With r2SCAN+rVV10, we obtain for ZrTi4Fe5 [P4/mmm] an electronic DOS in a window of about ±0.4 eV centered on the Fermi energy of 0.382 states/eV per atom.
Calculations on a neutral V_{Al} center (site 2 of 3) in Ti2CuAl3 [P3m1] (24-atom host supercell) with OFR2 yield an electronic DOS in a window of about ±0.4 eV centered on the Fermi energy of 0.686 states/eV per atom.
With PBEsol, we obtain for a Ti_{Zr} center in Zr2PdNi3In2 [P-4m2] (1 out of 8) an electronic DOS in a window of about ±0.4 eV centered on the Fermi energy of 0.706 states/eV per atom.
With N12, we obtain for a Bi_{V} center (next to 6 Se) in ordered MoVS1.5Se2.5 [P3m1] (1 out of 6) an electronic DOS in a window of about ±0.4 eV centered on the Fermi energy of 0.401 states/eV per atom, a near-EF spin polarization of -9.89 %, a total spin moment per cell of 1.892 Bohr magnetons and a largest local magnetic moment (spin contribution) of 0.597 Bohr magnetons.
With PBEsol, we obtain for Ca2IrRhSi2 [P21/m] an electronic DOS in a window of about ±0.4 eV centered on the Fermi energy of 0.480 states/eV per atom.
With LDA, we obtain for Ti5Ni3 [Im-3m] (remark: doubtful: the average over energy may be far from the value at the Fermi level itself, and can even change the other way) an electronic DOS in a window of about ±0.4 eV centered on the Fermi energy of 1.413 states/eV per atom.
Calculations on LaIn2S4 [Cmmm] with r2SCAN-L yield an electronic DOS in a window of about ±0.4 eV centered on the Fermi energy of 0.162 states/eV per atom.
Calculations on a neutral V_{Al} center (site 2 of 3) in Ba2MgGa3Al4 [P-4m2] (30-atom host supercell) with HSE06 yield an electronic DOS in a window of about ±0.4 eV centered on the Fermi energy of 0.248 states/eV per atom.
With SCAN, we obtain for A15 Mo3Si [Pm-3n] (remark: doubtful: the average over energy may be far from the value at the Fermi level itself, and can even change the other way) an electronic DOS in a window of about ±0.4 eV centered on the Fermi energy of 0.461 states/eV per atom.
With vdW-DF2, we obtain for a Sn_{Sb} center in Ba2SbTe5 [I4mm] (1 out of 4) an electronic DOS in a window of about ±0.4 eV centered on the Fermi energy of 0.312 states/eV per atom.
With SOGGA, we obtain for IrRh2NiAl4 [Amm2] an electronic DOS in a window of about ±0.4 eV centered on the Fermi energy of 0.423 states/eV per atom.
With PBEsol, we obtain for a Ni_{Cu} center in Sc4Rh2AuCu [R-3m] (1 out of 4) an electronic DOS in a window of about ±0.4 eV centered on the Fermi energy of 0.631 states/eV per atom.
Calculations on Au2Sn3 [P63/mmc] with WC (remark: doubtful) yield an electronic DOS in a window of about ±0.4 eV centered on the Fermi energy of 0.395 states/eV per atom.
Calculations on a B_{N} center (next to 6 Nb) in ZrNb3N4 [P-6m2] (1 out of 16) with r²SCAN yield an electronic DOS in a window of about ±0.4 eV centered on the Fermi energy of 0.323 states/eV per atom.
Calculations on a Mg_{Si} center in FeB-type TiSi (12.5% Mg doping) with HSE06 yield an electronic DOS in a window of about ±0.4 eV centered on the Fermi energy of 0.404 states/eV per atom.
With HSE06, we obtain for a neutral V_{La} center (next to 1 Al and 6 Sn) in La4AlSn3 [Pmm2] (32-atom host supercell) an electronic DOS in a window of about ±0.4 eV centered on the Fermi energy of 0.628 states/eV per atom.